Computed values

the mean of r2SCAN and BEEF-vdW run on chemisorbed oxygen on Cu/Pd(111) capped with one monolayer of Pd finished: E_ads(O) at 1/4 ML = -0.99 eV, differential adsorption energy of oxygen on going from 1/4 to 1/2 monolayer = -0.46 eV, ΔE_ads(O, 1/2 → 1 ML) = 0.81 eV, change in surface work function upon adsorption of 1/4 ML = 0.47 eV, perpendicular O–substrate stretch at θ = 1/4 ML = 437 1/cm, energy change ΔE for reversing the order of the top two layers beneath an oxygen adlayer = -0.13 eV/atom
HSE06 (our DFT code, unrelaxed) run on Al replacing Ge in layer 3 at an amorphous Ti0.33(Si,Ge)0.67 contact to Si0.5Ge0.5 (sample 4, site 4, nearest neighbours: 1 Ti, 1 Ge, 3 Si) finished: bulk-to-site segregation energy = -0.72 eV, shift in the Schottky barrier for electrons = 0.650 eV
HSE06 (our DFT code, on a learned potential's structure, coarse mesh) run on second configuration of the Rh Σ19(331) GB with interstitial H at site 2 and O substituted at the compressed site, in a 3-fold supercell finished: segregation energy normalised per defect = 0.0400 eV, grain boundary formation energy = 1.56 J/m²
HSE06 (CP2K, on relaxed structures, auxiliary basis: admm-tz2p, mesh: 1) run on Si hopping along CH2(for O)-Si⁴⁺-O at a Si(001)/SiO2 interface, model A (around 19: Si-O-Si 144° and 155°) finished: reaction energy of the hop = 0.730 eV
r2SCAN (VASP, relaxed, force limit: 0.02, mesh: 4, spin orbit: False) run on As hopping along Si²⁺-O-Si⁴⁺ at a Si(001)/SiO2 interface, model A (across 21: Si-O-Si 148°) finished: migration barrier = 1.04 eV
the mean of r2SCAN and BEEF-vdW run on O/Co(1 ML)/Ir(111) (ε = -4%) finished: E_ads(O) at 1/4 ML = -2.92 eV, energy change ΔE for reversing the order of the top two layers beneath an oxygen adlayer = 0.39 eV/atom
the mean of r2SCAN and BEEF-vdW run on oxygen on Ni(111) at +5% strain finished: E_ads(O) at 1/4 ML = -2.58 eV, differential adsorption energy of oxygen on going from 1/4 to 1/2 monolayer = -1.84 eV, ΔE_ads(O, 1/2 → 1 ML) = -0.49 eV, energy change ΔE for reversing the order of the top two layers beneath an oxygen adlayer = 0.00 eV/atom
LDA (VASP, on a learned potential's structure, mesh ang: 45) run on Σ13(320) GB in Mo finished: grain boundary formation energy = 1.927 J/m²
r2SCAN (VASP, on a learned potential's structure, cutoff ev: 450, mesh ang: 32) run on a Σ11(332) grain boundary in Cu with C in hole 1 and O for its roomy atom finished: segregation energy normalised per defect = -0.87 eV
CCSD(T) (Psi4, jul-cc-pV(D+d)Z) run on elimination of C2F4 from F3Si-CF2CF3 finished: ΔE‡ = 1.952 eV
RPA (VASP, free layers: 2, layers: 4) run on chemisorbed oxygen on Ru/Rh(111) capped with one monolayer of Rh finished: E_ads(O) at 1/4 ML = -1.65 eV, differential adsorption energy of oxygen on going from 1/4 to 1/2 monolayer = -1.11 eV
HSE06 (our DFT code, unrelaxed) run on in-film As-on-Si substitution with 4 Ti and 3 Si neighbours at the a-Ti0.50Si0.50-on-Si contact (site 11, wide sample 5) finished: bulk-to-site segregation energy = -0.38 eV, shift in the Schottky barrier for electrons = -0.015 eV
r2SCAN (our DFT code, on a learned potential's structure, cutoff ev: 500, lead ang: 26, mesh ang: 30, transmission mesh ang: 130) run on a (11-24) grain boundary in Ru with C for its tight atom finished: specific grain boundary resistance = 0.693 fΩ m²
LDA (CP2K, on a learned potential's structure, grid ry: 600, mesh ang: 28, transmission mesh ang: 130) run on Σ5(210) CSL boundary in Ir decorated with C at interstice no. 1 finished: specific grain boundary resistance = 0.712 fΩ m²
r2SCAN (our DFT code, on a learned potential's structure) run on Σ5(210) CSL boundary in Rh decorated with O at interstice no. 1 finished: specific grain boundary resistance = 0.803 fΩ m²
HSE06 (CP2K, on relaxed structures) run on F hopping along Si³⁺-O-Si³⁺ at a Si(111)/SiO2 interface, model C (across 22: Si-O-Si 136°) at -2.4% strain with charge -1 finished: E_f (relative to the atom in c-Si and the same-charge host) = -2.98 eV
MP2 (PySCF) run on insertion reaction of GeH(NH2) with the H3C–SiH3 σ bond finished: singlet-to-triplet excitation energy of the inserting species = 190.09 kJ mol⁻¹
the mean of r2SCAN and BEEF-vdW run on oxygen on a monolayer of Nb on Ir on Nb(110) at -2% strain finished: ΔE_ads(O, 1/2 → 1 ML) = -3.96 eV, energy change ΔE for reversing the order of the top two layers beneath an oxygen adlayer = 1.4 eV/atom
DFT (r2SCAN) run on B replacing Ge in layer 1 at an amorphous Ti0.50(Si,Ge)0.50 contact to Si0.5Ge0.5 (sample 4, site 2, nearest neighbours: 2 Ti, 2 Ge, 2 Si) finished: added volume ΔV from the dopant = -11.1 Å³, residual energy after dopant removal = 0.00027 eV, magnitude of the volume change remaining once the dopant is removed = 0.11 Å³
hybrid DFT (HSE06) run on elementary boron diffusion step via Se–Si⁴⁺–O around site 27 in model B of the Si(111)–SiO2 boundary (substitutional Se at one O position, 142° and 136° Si–O–Si angles) finished: defect formation energy relative to the atom in c-Si = 1.02 eV
DFT (r2SCAN) run on Σ = 5 (310) grain boundary in pure copper finished: grain boundary formation energy = 0.969 J/m², grain-boundary free volume = 0.283 Å, specific grain boundary resistance = 0.151 fΩ m²
r2SCAN (VASP, on a learned potential's structure, cutoff ev: 450, mesh ang: 32) run on Σ19(116) grain boundary in Cu with O in hole 2 and C in hole 3 and S for its roomy atom finished: segregation energy normalised per defect = -0.47 eV
a tunnelling model on HSE06 + SOC run on P for Si in plane 1 (site 3, with 4 Ti and 2 Si as neighbours) at a contact of amorphous Ti0.50Si0.50 on Si, sample 7 finished: base-10 logarithm of the contact resistivity in Ω·cm² = -9.07
HSE06 (VASP, on a learned potential's structure, mesh: 2) run on B jump along Si(0)-Si(+1)-O (entry 18, Si-Si distance 2.39 Å, Si-O-Si angle 139°) in model A of the Si(110)-SiO2 interface strained by -1.2% finished: migration barrier = 1.61 eV
the mean of r2SCAN and BEEF-vdW run on O/Rh(1 ML)/Pt(111) (ε = +7%) finished: E_ads(O) at 1/4 ML = -2.63 eV, differential adsorption energy of oxygen on going from 1/4 to 1/2 monolayer = -2.10 eV, ΔE_ads(O, 1/2 → 1 ML) = -1.75 eV, change in surface work function upon adsorption of 1/4 ML = 0.29 eV, perpendicular O–substrate stretch at θ = 1/4 ML = 340 1/cm, energy change ΔE for reversing the order of the top two layers beneath an oxygen adlayer = 0.20 eV/atom
HSE06 (VASP, unrelaxed) run on As-doped a-Ti0.50(Si,Ge)0.50/Si0.5Ge0.5 contact sample 15 (dopant on Si site 1, plane 1, coordination: 3 Ge + 1 Si) finished: bulk-to-site segregation energy = -0.91 eV, shift in the Schottky barrier for electrons = -0.650 eV
the mean of r2SCAN and BEEF-vdW run on oxygen on a monolayer of Co on Rh on Ru(0001) at -4% strain (remark: may be unconverged) finished: change in surface work function upon adsorption of 1/4 ML = 0.55 eV
ωB97M-V (PySCF) run on insertion reaction of Si(OH)2 with the H3Si–OH σ bond finished: dissociation energy of the complex back to reactants = 14.53 kJ mol⁻¹, insertion barrier ΔE‡ = 35.91 kJ mol⁻¹, product energy relative to separated reactants = -137.48 kJ mol⁻¹
the mean of r2SCAN and BEEF-vdW run on O2 on monolayer cobalt supported on nickel (111) with 1/2 monolayer of adsorbed oxygen finished: barrier to O2 dissociation = 0.15 eV, O2 dissociative chemisorption energy = -2.03 eV, φ of the starting surface before O2 is added = 6.49 eV
r2SCAN (our DFT code, on a learned potential's structure, coarse mesh) run on a Σ13(510) grain boundary in Mo with C for its tight atom finished: segregation energy normalised per defect = -1.30 eV, grain boundary formation energy = 1.13 J/m²
r2SCAN (CP2K, relaxed, arrangements: 3) run on Si diffusion step along Si(0)-Si(II)-O at the Si(111)-SiO2 boundary strained by -2.0% (structure A, entry 28, 2.46 Å Si-Si bond, 136° Si-O-Si angle) finished: defect formation energy relative to the atom in c-Si = 2.48 eV
HSE06 (VASP, unrelaxed, k points: 4) run on P-doped a-Ti0.50(Si,Ge)0.50/Si0.5Ge0.5 contact sample 1 (dopant on Si site 1, plane 3, coordination: 2 Ge + 2 Si) finished: bulk-to-site segregation energy = -0.56 eV, shift in the Schottky barrier for electrons = -0.662 eV